Calculated properties

According to BEEF-vdW, GaYCl₄ (C2/m) has a volume of 31.8 Å³ per atom.
According to r2SCAN+D3(BJ), SnInTe (R3̄m) has a volume of 36.0 Å³ per atom.